DFT results

crystal	symmetry	system	functional	remark	isotropic hyperfine constant a_iso of ¹³⁹La [MHz]	b(¹³⁹La) (A∥ = a_iso + 2b) [MHz]
hexagonal lanthanum oxide	P-3m1	substitutional Cr impurity at the La site (Cr_La), charge 0, spin 3/2, about Cs symmetry, nucleus: La with 7 O at 2.37 to 2.77 Å, 3.89 Å from the atom with the most spin, mean of 2 alike	HSE06	hardly checked against measurements for such a metal; the isotropic part lacks core polarization	-1.28	0.18